GGA-PBEsol gives Zr₆AuSn₂ in No. 189 a bulk modulus B_0 of 121 GPa. r²SCAN predicts that CaLaAlO4 in I4mm has a bulk modulus B_0 of 169 GPa. r²SCAN predicts that Mn₂C in No. 60 has a bulk modulus B_0 of 157 GPa. r²SCAN predicts that Dy2O2(CN2) in P-3m1 has a bulk modulus B_0 of 135 GPa. r²SCAN predicts that BeScAlO4 in Pnma has a bulk modulus B_0 of 185 GPa. r²SCAN gives pyrochlore calcium pyrotantalate a bulk modulus B_0 of 164 GPa. r²SCAN+rVV10 predicts that Os₃Sb₂S₄ in No. 14 has a bulk modulus B_0 of 152 GPa. r²SCAN gives Ba₃Ni₁₇Ga₁₀ in No. 164 a bulk modulus B_0 of 104 GPa. r²SCAN+rVV10 gives Ba₈Pt₃Bi₃ in No. 146 a bulk modulus B_0 of 29 GPa. r²SCAN+rVV10 gives VSb2I2 in R-3m a bulk modulus B_0 of 20 GPa. r²SCAN gives CaIrIn2 in Pnma a bulk modulus B_0 of 80 GPa. r²SCAN predicts that Ce₆SiO₁₂ in No. 148 has a bulk modulus B_0 of 159 GPa.